{"formula": "reaction TiNI* + H* → TiN* + HI* on N/Ti-terminated TiN(100)", "xc": "rev-vdW-DF2", "remark": "this method missed its lab check; no saddle, and the path may rise further; the top lies below the separated reactants or products", "forward barrier on the proposed reaction coordinate, measured from the reactants adsorbed apart from each other [eV]": 1.98}
{"formula": "AlN(101̄0) with one OH adsorbed at each top-layer Al site and one H at each top-layer N site", "case": "surface O atom (bonded to H and Al, and to Mo of the adsorbate; level with the adsorbate-free surface's top heavy atom) beside the adsorbed product of the step O-H* + MoO2Cl2 → O-MoO2Cl* + HCl, adsorbed at an areal density of 1.08/nm²", "xc": "r²SCAN ΔSCF on r²SCAN+rVV10 geometries", "remark": "its lab check passed, but had no case like this; the surface is metastable, as it has a lower form; the product may have lower forms", "O 1s core-electron binding energy (CEBE) from the adsorbate-free substrate's vacuum level on a scale anchored to one measured line [eV]": 536.67}
{"formula": "the reaction Al(CH3)3* → Al(CH3)2* + CH3* on Al/Sc-terminated Al3Sc(111) precovered with 8.6 Cl per nm²", "case": "1.16 nm² cell", "xc": "optB88-vdW//rev-vdW-DF2", "remark": "the same calculation in rev-vdW-DF2 missed its lab check on clean surfaces' barriers", "activation energy (Ea) relative to the adsorbed reactant state [eV]": 1.18, "transition-state energy referenced to the vapour-phase reactant [eV]": 0.50}
{"formula": "unimolecular decomposition NO₂⁻ → O + NO⁻ in vacuum", "xc": "ωB97M-V//ωB97X-D3(BJ)", "remark": "not checked against measurements", "fragmentation energy at 0 K [eV]": 5.26}
{"formula": "bare (001) face of GaAs with the β-type centered (4×4) reconstruction", "case": "neutral Ge atom on Ga's site, 1.28 nm² surface cell", "xc": "HSE06-D3(BJ)//r²SCAN+rVV10", "remark": "r2SCAN+rVV10 missed its lab check", "segregation energy from the ninth atomic layer to the third atomic layer (negative if favourable) [eV]": -0.79, "segregation energy from the ninth atomic layer to the fifth atomic layer (negative if favourable) [eV]": -0.30, "segregation energy from the ninth atomic layer to the seventh atomic layer (negative if favourable) [eV]": -0.12}
{"formula": "diamond cubic Si", "case": "defect pair of an In substitutional and a F interstitial, ground-state configuration in each charge state", "xc": "DFT-HSE06", "remark": "it may have changed its form", "formation energy relative to the unstrained crystal at +2% biaxial strain in the (001) plane, most stable orientation, defect charge 0 [meV]": -398, "strain-induced shift in formation energy for the lowest-energy defect orientation, uniaxial stress along [110], +1% strain, q = 0 [meV]": -132}
{"formula": "Mo–ring bond cleavage in Mo(cyclo[CCHCHCHCH])(CO)₂(NO)* on Mo(321) to give adsorbed Mo(CO)₂(NO) and adsorbed cyclo[CCHCHCHCH]", "xc": "harmonic transition-state theory on r²SCAN+rVV10//rev-vdW-DF2", "remark": "the same calculation in rev-vdW-DF2 missed its lab check on barriers; the path may rise further; the barrier may be far too high, as the path may not begin at the reactant's lowest pose; only an estimate, as no saddle converged", "log₁₀ of the forward rate constant kf (s⁻¹) at 200 °C": -7.4, "log₁₀ of the forward rate constant kf (s⁻¹) at 300 °C": -3.5, "log₁₀ of the forward rate constant kf (s⁻¹) at 400 °C": -0.8, "common logarithm of the rate constant of the back reaction in s⁻¹ per site, at 300 °C and unit coverages": -9.0}
{"formula": "ZrCl₄ adsorbed on the hydroxylated (0001) surface of α-Al₂O₃, with 15.3 bridging OH groups per nm²", "case": "molecularly adsorbed at 0.73 per nm²", "xc": "RPA@PBEsol//r²SCAN+rVV10", "remark": "not checked against measurements", "energy of adsorption, negative when adsorption is favorable [eV]": -2.29}
{"formula": "gas-phase ligand-exchange reaction Si(OCH₃)₄ + BH₃ → SiH(OCH₃)₃ + BH₂OCH₃", "xc": "r²SCAN-D4//ωB97X-D3(BJ)", "remark": "not checked against measurements", "H(TS) − H(separated reactants) at 298 K on the singlet (S = 0) surface [kJ/mol]": -5.1}
{"formula": "beta-SiC", "case": "Y replacing Si", "xc": "r²SCAN with HSE06 band edges", "remark": "a further charge may be stable; this method missed its lab check", "max. stable charge state q [e]": 1, "lowest thermodynamically stable charge state [e]": -1}
{"formula": "SiH3 adsorbed on Ru(0001)", "xc": "rev-vdW-DF2", "remark": "this method missed its lab check", "energy of formation from SiH₄(g) and H₂(g) [eV]": -2.60}
{"formula": "a-InGaZnO₄ obtained at a quenching rate of 270 K ps⁻¹", "case": "Ga atom (bonded to 4 O at 1.83 to 1.90 Å), pristine, quenched model 1", "xc": "HSE06 on r²SCAN geometries", "remark": "such values missed their lab check; a learned potential made the glass", "C_Q(⁷¹Ga) [MHz]": 31.4}